Calculated properties

Calculations on Ag2CuSbS4 (I-42m) with PET-OMAD-S (machine-learned potential) yield a ΔH_f of -0.14 eV/atom.
Calculations on InSr2O3H (I4mm) with r²SCAN+D3(BJ) (remark: doubtful: it includes the strain energy of another functional's geometry) yield a ΔH_f of -2.12 eV/atom.
Calculations on cubic LuH2 with optB88-vdW yield a ΔH_f of -0.74 eV/atom. Measurements on it find a formation enthalpy of -208 kJ/mol.
Calculations on Ag2CaS2 (P-3m1) with DFT (LDA) yield a ΔH_f of -0.97 eV/atom.
With SCAN, we obtain for CsRb2Au3Sb2 (R-3m) a ΔH_f of -0.61 eV/atom.
Calculations on InLaSe2 (Pmn2_1) with PET-OMat-S (machine-learned potential) yield a ΔH_f of -1.36 eV/atom.
Calculations on AlInS3 (R32) with DFT (LDA) (remark: doubtful: it includes the strain energy of another functional's geometry) yield a ΔH_f of -0.92 eV/atom.
With DFT-HSE06, we obtain for L12 Cu3Al (Pm-3m) a ΔH_f of -0.19 eV/atom. In experiments on Cu3Al (phase not stated), the formation enthalpy is -16.8 kcal/mol (298 K).